Computed values

Compound	Case	Functional	Remark	Result
non-crystalline Se₇₈Ge₁₄As₈	-	r2SCAN+rVV10	a learned potential made the glass; this method failed its lab check; its conductivities tend to be low	Allen-Feldman thermal conductivity (100 K) 0.118 W/(m K); Allen-Feldman thermal conductivity (150 K) 0.124 W/(m K); Allen-Feldman thermal conductivity (200 K) 0.127 W/(m K); Allen-Feldman thermal conductivity (250 K) 0.128 W/(m K); Allen-Feldman thermal conductivity (400 K) 0.130 W/(m K); Allen-Feldman thermal conductivity (500 K) 0.130 W/(m K)
amorphous WO3	H on O's site, mean over sites	HSE	this method failed its lab check; a learned potential made the glass	transition level above valence band (+1/0) 3.44 eV; transition level below conduction band (+1/0) 0.33 eV
non-crystalline Ge₄₉Se₃₂Ga₁₉	-	r²SCAN	a learned potential made the glass	static dielectric constant 17.857
amorphous Si48N47H5 at 2.860 g/cm³	-	r2SCAN+rVV10	a learned potential made the glass	harmonic heat capacity (500 K) 0.966 J/(g K); harmonic heat capacity (600 K) 1.03 J/(g K)